r²SCAN gives Ag5InMg6 in Immm (remark: metallic, and in good metals electrons carry most of the heat) a bulk/shear modulus ratio of 2.40, a longitudinal acoustic velocity of 4.16 km s⁻¹, a sound velocity v_T (shear mode) of 2.15 km s⁻¹, a Debye velocity of 2.41 km s⁻¹, a Debye temp. of 271 K and a minimum phonon thermal conductivity of 0.67 W/mK.

r²SCAN predicts that NbMoB3 in Cmcm (remark: metallic, and in good metals electrons carry most of the heat) has a bulk/shear modulus ratio of 1.41, a longitudinal acoustic velocity of 8.85 km s⁻¹, a sound velocity v_T (shear mode) of 5.34 km s⁻¹, a Debye velocity of 5.91 km s⁻¹, a Debye temp. of 826 K and a minimum phonon thermal conductivity of 2.4 W/mK.

r²SCAN gives CaIn3La2 in P-3m1 (remark: metallic, and in good metals electrons carry most of the heat) a bulk/shear modulus ratio of 2.02, a longitudinal acoustic velocity of 3.58 km s⁻¹, a sound velocity v_T (shear mode) of 1.96 km s⁻¹, a Debye velocity of 2.18 km s⁻¹, a Debye temp. of 209 K and a minimum phonon thermal conductivity of 0.43 W/mK.

r²SCAN predicts that Ag4AlSr2Zn3 in P-4m2 (remark: metallic, and in good metals electrons carry most of the heat) has a bulk/shear modulus ratio of 5.11, a longitudinal acoustic velocity of 3.45 km s⁻¹, a sound velocity v_T (shear mode) of 1.36 km s⁻¹, a Debye velocity of 1.54 km s⁻¹, a Debye temp. of 164 K and a minimum phonon thermal conductivity of 0.44 W/mK.